DFT results

According to r2SCAN+rVV10, a surface O atom (bonded to 3 Zr, and to Cl of the adsorbate; 0.8 Å below the adsorbate-free surface's top heavy atom) beside reacted ClF3 (split into ClF (on O) and 2 × F (on Zr)) on hydroxylated (-111) surface of monoclinic ZrO2 with 4.5 bridging OH groups per nm² (coverage 0.75 per nm²) (remark: other products may be lower) has a shortest O–Zr bond length of 2.31 Å, a length of the longest oxygen–zirconium bond of 2.45 Å and an O(surface)-Cl(adsorbate) bond distance of 1.78 Å.